Computed values

According to HSE06, a (11-20) film of PtBa2 (about 9 Å thick, with Pd for the outermost Pt) (remark: doubtful) has a work function Φ of 2.29 eV.
At the SG4 level, neutral magnesium on the indium site (Mg_In) (site 4 of 5) in Sn3In12Mg [P4/mmm] (32-atom cell, from the pure elements) (remark: doubtful: it includes the strain energy of another functional's geometry) shows a defect formation energy of -0.08 eV.
At the DD-RSH-CAM level, a neutral tellurium self-interstitial (Te_i) in BiSn2Sb3Te8 [Cm] (42-atom cell) shows a calculated widest gap in the density of states around E_F of 0.351 eV and a calculated HOMO-LUMO gap of 0.351 eV.
At the MS-B86bl level, FeAl3Si2 [Pbcn] shows a ΔE_f of -0.20 eV/atom.
According to PET-MAD-S 1.6 (machine-learned potential), Al3BN2P2 [P3m1] has a Voigt–Reuss–Hill shear modulus of 82.31 GPa, a VRH-averaged elastic modulus E of 206.8 GPa, an elastic stiffness c11 of 246.4 GPa, an elastic stiffness c12 of 67.38 GPa, an elastic stiffness c13 of 83.19 GPa and an elastic stiffness c33 of 325.5 GPa.
At the AM05 level, a sheet of ordered SnTe0.25S1.75 (remark: doubtful) shows an E_vac − E_CBM of 5.41 eV.
At the r2SCAN level, a (110)-oriented surface of WRuO5 [Pmma] (4.0 Å film) shows a calculated VBM–CBM gap of 0.00 eV.
At the r2SCAN level, nickel-site platinum (Pt_Ni) in NiRh2YSi2 [Imma] (1 in 6) shows a D(E) averaged from about 0.4 eV below to about 0.4 eV above E_F of 0.361 states/eV per atom.
At the MVS level, the (11-20) surface of NbAuAl [P63/mmc] (8.8 Å film) shows a work function Φ of 4.64 eV.
At the r2SCAN level, nickel-site scandium (Sc_Ni) in perovskite NiLaO3 [R-3c] (1 in 8) shows a D(E) averaged from about 0.4 eV below to about 0.4 eV above E_F of 0.109 states/eV per atom, a spin polarisation in the vicinity of the Fermi level of 92.72 %, a total spin magnetic moment of the cell of 7 μB and a max. atomic spin moment m_s of 1.237 μB.
According to r2SCAN+D3(BJ), a neutral thorium self-interstitial (Th_i) in Cu2ThBa2Se5 [C2/m] (30-atom cell, from the pure elements) has a defect formation energy of 3.77 eV.
According to HSE06, silver-site magnesium (Mg_Ag) in VAgSrO4 [P21/m] (1 in 4) (remark: doubtful: it includes the strain energy of another functional's geometry) has an energy of substitution of -2.52 eV.
According to HSE12s, a (10-10)-oriented surface of NiBa2F6 [P-3m1] (9.9 Å film) has a valence band maximum below the vacuum level of 7.01 eV.
At the r2SCAN+D4 level, the (100) surface of MgZn2Te3 [I-4m2] (4.4 Å film) shows a γ_surf of 0.35 J/m².
At the HISS level, a (110)-oriented surface of WV [Fd-3m] (8.7 Å film) shows a work function Φ of 5.06 eV.
According to r2SCAN+rVV10, a (11-20)-oriented surface of RuCrMo2N4 [P3m1] (4.2 Å film) has a γ_surf of 2.62 J/m².